First-principles data

Ag1 Al1 Bi1 Ca1 Y4 (space group P4/mbm), V_Bi (q = 0) center, Bi-rich conditions / r²SCAN / energy of formation: 3.85 eV
Cs1 Te4 Y1 Zn2 (space group P-3m1) / HSE06+D3 / theoretical electronic band gap: 1.59 eV